r2SCANh predicts that Ba4Zr3TiO12 (R3m, no. 160) (NSP calculation) has a calculated E_gap of 4.05 eV.
HSE06 hybrid DFT gives EuAl2Se4 (Cccm, no. 66) a calculated E_gap of 3.17 eV.
evGW0 gives Cd4OS3 (Pmn21, no. 31) a calculated E_gap of 2.08 eV.
r2SCAN+rVV10 predicts that CaSnO2 (Pmmn, no. 59) has a calculated E_gap of 0.71 eV.